Simulation summary

At the r2SCAN level, c-AsB shows an enthalpy of formation of -0.10 eV per atom. At the r2SCAN level, Co3Fe13 (P4/mmm, #123) shows an enthalpy of formation of -0.10 eV per atom. At the r2SCAN level, Hf3N5RbTi (R3m, #160) shows an enthalpy of formation of -1.66 eV per atom. At the vdW-DF-cx level, LaTe3 (P21/m, #11) shows an enthalpy of formation of -0.89 eV per atom. At the r2SCAN level, ordered Sn0.25Ge0.5Si0.25 (R3m, #160) shows an enthalpy of formation of 0.09 eV per atom. According to r2SCAN, CuPd2 (P-3m1, #164) has an enthalpy of formation of -0.06 eV per atom. At the r2SCAN level, C8KNb12Se8 (P3m1, #156) shows an enthalpy of formation of -0.83 eV per atom. According to r2SCAN, HgK3Pd8 (R3m, #160) has an enthalpy of formation of -0.07 eV per atom. According to r2SCAN, GaAlN2 (Pna21) has an enthalpy of formation of -1.14 eV per atom. At the r2SCAN level, Pd2Pt3Hg2Bi4 (R-3m) shows an enthalpy of formation of -0.21 eV per atom. At the HSEsol level, Ag3Mg8InGa4Se16 (P-4m2) shows an enthalpy of formation of -0.94 eV per atom. At the revTPSS level, MoNTa (P4/nmm, #129) shows an enthalpy of formation of -0.83 eV per atom. At the r2SCAN+rVV10 level, Na5Mg10In4GaTe20 (P21) shows an enthalpy of formation of -0.85 eV per atom. According to HSE06, Zn2Mn3O8 (P63mc) has an enthalpy of formation of -1.63 eV per atom. At the r2SCAN level, AlPS (Pnma, #62) shows an enthalpy of formation of -0.74 eV per atom. At the r2SCAN level, Au7Bi4CoSb12 (R-3, #148) shows an enthalpy of formation of -0.02 eV per atom.